Simulation summary

Sb₂SeTe₂, 2D sheet, both in-plane lattice constants changed by +3%; DFT (PBEsol); energy relative to the unstrained cell 12.36 meV/atom; mean in-plane stress, positive in tension 2.227 N/m
SnGeSiN4 [Pm]; PET-OMAD-S (machine-learned potential); lowest optical phonon at the zone centre (negative if imaginary) 76.33 cm⁻¹
ordered MoS₁.₅Se₀.₅ [P3m1], biaxial ε∥ = +3%, (0001) plane; LAK; hole mass (harmonic mean over directions) 0.626 m_e
TaNbC2 [P-6m2], +3% uniaxial strain along [11-20], other dimensions held; PET-OMat-S (machine-learned potential); energy relative to the unstrained cell 10.21 meV/atom; uniaxial stress, positive in tension 8.080 GPa
cubic Laves phase TiCo₂; DFT (PBE); largest spin moment on one atom 0.706 μB
ZrNiAuIn [P4mm]; PET-OMat-S (machine-learned potential); elastic constant C11 120.8 GPa; elastic constant C12 77.88 GPa; elastic constant C13 71.62 GPa; elastic constant C33 135.6 GPa; elastic constant C44 -2.80 GPa
ordered Hf₀.₅Ti₀.₅O₂ [I4̄m2], biaxial ε∥ = +0.5%, (110) plane; RPBE (remark: doubtful); hole mass (harmonic mean over directions) 2.804 m_e
MgGeN₂ (magnesium germanium nitride) [R3̄m], biaxial ε∥ = -2%, (0001) plane; vdW-DF-C09 (remark: without LO-TO splitting); highest zone-center phonon frequency 690 cm-1
NbMoS₄ [P3̄m1]; PBE+D3(BJ); formation energy -1.07 eV/atom
PtCu₂Al [R3̄m]; DFT (PBEsol); density of states within about 0.2 eV of the Fermi level 0.389 states/eV per atom; mean Fermi velocity 6.347 10⁵ m/s; Drude plasma energy (mean over directions) 6.572 eV; Drude plasma energy (in the basal plane) 7.433 eV; Drude plasma energy (along c) 4.366 eV; resistivity times mean free path, ρλ (mean over directions) 8.821 10⁻¹⁶ Ω m²
cubic copper(I) telluride; DFT (PBE) (remark: without LO-TO splitting); highest zone-center phonon frequency 104 cm-1
MoGeSi [I4mm], biaxial ε∥ = +1.6%, (001) plane; PET-OMat-S (machine-learned potential); energy relative to the unstrained cell 9.101 meV/atom; mean in-plane stress, positive in tension 6.214 GPa